Calculated properties

crystal; symmetry; system; method; remark; isotropic hyperfine parameter A_iso of ¹⁴N [MHz]; dipolar hyperfine coupling T of ¹⁴N (A∥ = A_iso + 2T) [MHz]; ¹⁴N NQCC [MHz]; electric field gradient asymmetry parameter; site spin magnetisation (Voronoi-cell integration) [electrons]; net s-electron spin within the atom's projector augmented-wave sphere [electrons]
wurtzite aluminum nitride; P6_3mc; point defect K_Al, charge +1, spin 3/2, about C3v symmetry, nucleus: N with 3 Al at 1.82 to 1.83 Å and 1 K at 2.39 Å, 3.78 Å from the atom with the most spin; HSE06 hybrid DFT; "a state with opposed spins is lower; the ground state is unsure"; 0.50; 0.70; -0.65; 0.00; 0.037; 0.001